DFT results

| Formula | Symmetry | System | Method | Theoretical E<sub>gap</sub> [eV] |
|---|---|---|---|---|
| SrPt2GaAl | I-4m2 | (100) surface, 6.3 Å film | GGA-PBEsol | 0.00 |
| cubic Rh<sub>2</sub>ZnGe (110) surface | Fm-3m | 10.6 Å slab | optB88-vdW | 0.00 |
| tetragonal TaWN (100) surface | P4/nmm | 4.6 Å slab | HSE12s | 0.00 |
| Li2ZrF6 | P-31m | (11-20) surface, 10.0 Å film | HISS | 9.19 |
| tetragonal ScZn<sub>2</sub>Ga<sub>2</sub> (100) surface | I4/mmm | 5.9 Å slab | HSE06 | 0.00 |
| hexagonal CaScB<sub>4</sub> (11-20) surface | P6/mmm | 9.5 Å slab | SCAN+rVV10 | 0.00 |
| Mg4Zn4TeSe7 | Pm | - | GGA-PBEsol | 1.77 |
| GdHg | - | thin film exposing the (110) face, around 13 angstroms thick, outermost gadolinium swapped out for lanthanum | HSE06 | 0.00 |
| tetragonal PtNi<sub>5</sub> | P4/mmm | - | mBEEF | 0.00 |
| rhombohedral Mg<sub>2</sub>CdZnTe<sub>4</sub> | R3m | - | HISS | 2.42 |
| hexagonal dihafnium sulfide | P6<sub>3</sub>/mmc | - | HSE06 | 0.00 |
| ZrPtGe | Pnma | (001) surface, 7.7 Å film | HSEsol | 0.00 |